α-cristobalite SiO2(101) with 4.9 single silanols per nm², band of the O-H stretch of OH bonded to Hf and Si (one mode per cell) at the reacting site before the step Hf-O-H* + SiH(NMe2)3 → Hf-O-SiH(NMe2)2* + HNMe2 (earlier: HfCl4 binds at O-H and loses Cl as HCl, then H2O replaces the grafted group's Cl with OH, releasing HCl (three times)), 1.6 nm² cell; GGA-PBEsol (remark: not checked against measurements; rough, from few k-points); sum of the two in-plane components of the infrared intensity per cell 170 km/mol